AgPdAuIn (P3m1, trigonal) | DFT (r2SCAN) | product of resistivity and electron mean free path in the ab plane: 13.31 10⁻¹⁶ Ω m² | bulk resistivity × MFP, c direction: 13.64 10⁻¹⁶ Ω m²
Rh$_{3}$Hf (Pm$\bar{3}$m, cubic), (001)-plane biaxial strain: -2.4% | DFT (PBEsol) | product of resistivity and electron mean free path in the ab plane: 6.764 10⁻¹⁶ Ω m² | bulk resistivity × MFP, c direction: 7.534 10⁻¹⁶ Ω m² | strain energy: 20.58 meV atom⁻¹ | mean in-plane stress (negative in compression): -9.589 GPa
fcc Al, (111)-plane biaxial strain: +1.6% | DFT (r2SCAN) | product of resistivity and electron mean free path in the ab plane: 5.212 10⁻¹⁶ Ω m² | bulk resistivity × MFP, c direction: 5.473 10⁻¹⁶ Ω m² | strain energy: 4.261 meV atom⁻¹ | mean in-plane stress (negative in compression): 2.614 GPa
beta-brass (ZnCu), (111)-plane biaxial strain: +1% | DFT (r2SCAN) | product of resistivity and electron mean free path in the ab plane: 7.149 10⁻¹⁶ Ω m² | bulk resistivity × MFP, c direction: 7.093 10⁻¹⁶ Ω m² | strain energy: 2.062 meV atom⁻¹ | mean in-plane stress (negative in compression): 2.683 GPa
Ru$_{2}$TaTi (P4/mmm, tetragonal) | DFT (r2SCAN) | product of resistivity and electron mean free path in the ab plane: 11.36 10⁻¹⁶ Ω m² | bulk resistivity × MFP, c direction: 9.770 10⁻¹⁶ Ω m²
body-centered cubic Ta, (001)-plane biaxial strain: +1.5% | DFT (PBE) | product of resistivity and electron mean free path in the ab plane: 4.470 10⁻¹⁶ Ω m² | bulk resistivity × MFP, c direction: 4.114 10⁻¹⁶ Ω m² | strain energy: 5.048 meV atom⁻¹ | mean in-plane stress (negative in compression): 3.076 GPa
Mo$_{2}$TiCN$_{2}$ (P$\bar{6}$m2, hexagonal) | DFT (PBEsol) | product of resistivity and electron mean free path in the ab plane: 13.94 10⁻¹⁶ Ω m² | bulk resistivity × MFP, c direction: 50.56 10⁻¹⁶ Ω m² | Poisson's ratio (Voigt–Reuss–Hill average): 0.220 | longitudinal wave speed c$_{L}$ in a polycrystal: 9.174 km/s | polycrystalline transverse sound velocity: 5.495 km/s | elastic-constant Debye temperature T$_{D}$: 845.5 K
InTe (Fm-3m), -3% biaxial strain in the (111) plane, other dimensions held | DFT (PBEsol) | product of resistivity and electron mean free path in the ab plane: 11.44 10⁻¹⁶ Ω m² | bulk resistivity × MFP, c direction: 10.65 10⁻¹⁶ Ω m² | mean in-plane stress (negative in compression): -3.664 GPa